Crystal & System & Functional & Remark & Result \\
\hline
wurtzite AlN alloyed with Mg and Hf at 8.33% and 8.33% of the cation sites, respectively & (0001) film, biaxial strain ε = -3%, one Al$_{40}$Mg$_4$Hf$_4$N$_{48}$ quasirandom cell, no domain walls & r²SCAN+rVV10 & - & electronic (clamped-ion) part of the piezoelectric coefficient e33 -0.60 C m⁻²; internal-strain contribution to the piezoelectric constant e33 1.89 C m⁻²; elastic stiffness coefficient C33, clamped-ion contribution 491 GPa \\
wurtzite Al$_{0.67}$Sc$_{0.33}$N with 8.33% Ga on the cation sublattice & no applied stress, one SQS realization with cell contents Al$_{28}$Sc$_{16}$Ga$_4$N$_{48}$, uniformly poled (one domain) & r²SCAN+rVV10 & - & electronic (clamped-ion) part of the piezoelectric coefficient e33 -0.55 C m⁻²; internal-strain contribution to the piezoelectric constant e33 3.01 C m⁻²; elastic stiffness coefficient C33, clamped-ion contribution 363 GPa \\
Hf$_{0.5}$Zr$_{0.5}$O$_2$ doped with 12.5% Mo (cation-site basis) in the polar orthorhombic Pca2_1 phase, with 6.25% cation vacancies (cation-site basis) as charge compensation & 0 GPa, Zr$_{14}$Hf$_{12}$Mo$_4$O$_{64}$ quasirandom supercell, single configuration, single domain, 1-axis on the long axis, 3-axis on the polarization vector as defined from cubic fluorite & r²SCAN+rVV10 & functionals disagree widely & electronic (clamped-ion) part of the piezoelectric coefficient e33 0.36 C m⁻²; internal-strain contribution to the piezoelectric constant e33 -1.56 C m⁻² \\
polar orthorhombic (Pca21) Hf0.5Zr0.5O2 with Be on 9.38% of the cation sites and compensating vacancies on 4.69% of the O sites & stress-free, one quasi-random Zr15Hf14Be3O61 cell, single domain, axis 1 the long one and 3 along the polarization as counted from fluorite & r²SCAN+rVV10 & - & electronic (clamped-ion) part of the piezoelectric coefficient e33 0.39 C m⁻²; internal-strain contribution to the piezoelectric constant e33 -1.14 C m⁻²; elastic stiffness coefficient C33, clamped-ion contribution 417 GPa \\